At the MACE-MPA-0 (machine-learned potential) level, Lu2CuAl3 (Cm) shows a formation energy of -0.45 eV atom⁻¹.
According to GGA-PBEsol, B1 Ga3 N2 P2 (P-4m2, #115) has a formation energy of -0.34 eV atom⁻¹.
According to GGA-PBEsol, C4 Ca1 N4 Pb1 S4 (C2, #5) has a formation energy of -0.15 eV atom⁻¹.
According to GGA-PBEsol, N4 Ti1 W1 Zr2 (Pmm2, #25) has a formation energy of -1.45 eV atom⁻¹.
At the PET-OMAD-S+D3(BJ) (machine-learned potential) level, Si2STe3 (Cm) shows a formation energy of -0.12 eV atom⁻¹.
At the vdW-DF level, Cr1 Mo2 Pt6 Zn3 (Cmmm, #65) (remark: not the ground state; doubtful: it includes the strain energy of another functional's geometry) shows a formation energy of -0.40 eV atom⁻¹.
According to RPA@r²SCAN, Ca1 O6 Ta2 (C2/m, #12) has a formation energy of -3.19 eV atom⁻¹.
At the vdW-DF3-opt1 level, PtZnC4N4 (P42/mcm) shows a formation energy of 0.14 eV atom⁻¹.
According to MACE-MPA-0 (machine-learned potential), ordered Cd0.5Hg0.25Zn0.25Se0.25S0.75 (Pmm2, #25) has a formation energy of -0.54 eV atom⁻¹.
According to rev-vdW-DF2, Hf2MoPd (P4/mmm) has a formation energy of -0.47 eV atom⁻¹.
At the AM05 level, O5 Sn1 W1 (Cm, #8) shows a formation energy of -1.72 eV atom⁻¹.
At the PBEsol+D3(BJ) level, C3 Mg2 (Pnnm, #58) (remark: doubtful: it includes the strain energy of another functional's geometry) shows a formation energy of 0.20 eV atom⁻¹. In the lab, C3 Mg2 (Pnnm) shows a formation enthalpy of 80 kJ/mol (298 K).
According to PET-OMat-S (machine-learned potential), C1 Ga1 La1 Ti2 (P4/mmm, #123) has a formation energy of -0.23 eV atom⁻¹.
According to GGA-PBEsol, C4 Hf2 Nb1 Ti1 (Pmm2, #25) has a formation energy of -0.89 eV atom⁻¹.
According to DFT-LDA, HfTaNbC3 (P-3m1) has a formation energy of -0.81 eV atom⁻¹.
At the HSE level, Ca1 Se2 Sn1 (R-3m, #166) (remark: doubtful: it includes the strain energy of another functional's geometry) shows a formation energy of -1.26 eV atom⁻¹.
At the GGA-PBEsol level, Ag1 As1 Au2 S4 (I-42m, #121) shows a formation energy of 0.04 eV atom⁻¹.
At the SevenNet-l3i5 (machine-learned potential) level, Ti1 W5 (P-3m1, #164) shows a formation energy of -0.07 eV atom⁻¹.
According to r²SCAN+SOC, Au1 K1 S1 (Pnma, #62) has a formation energy of -0.87 eV atom⁻¹.
At the DFT-LDA level, Br4 In1 Na2 Tl1 (P2/m, #10) (remark: doubtful: it includes the strain energy of another functional's geometry) shows a formation energy of -1.30 eV atom⁻¹.
According to RPA@r²SCAN, MoW2N3 (R32) has a formation energy of -0.16 eV atom⁻¹.
According to HSE06+D3(BJ), ZrTiGeS6 (P3m1) has a formation energy of -1.26 eV atom⁻¹.
According to r²SCAN, Fr1 Nb1 S4 Tl2 (I-42m, #121) has a formation energy of -1.02 eV atom⁻¹.
According to OFR2, AlNiP (P4/nmm) has a formation energy of -0.43 eV atom⁻¹.